Simulation summary

Calculations on the reaction O-HfCl3* + H2Se → O-HfCl2(SeH)* + HCl (co-reactant's ligand exchange; following O-H* + HfCl4 → O-HfCl3* + HCl; the grafted Hf is bonded to one O and one OH of the surface) on α-cristobalite SiO2(101) terminated by 4.9 non-geminal single silanol groups per nm² (1.63 nm² cell) with r²SCAN+rVV10 yield a Bader partial charge of the reacting hafnium atom at the transition state of 2.50 e, a Bader partial charge of the reacting chlorine atom at the transition state of -0.48 e, a Bader partial charge of the reacting selenium atom at the transition state of -0.37 e and a Bader partial charge of the reacting hydrogen atom at the transition state of 0.32 e.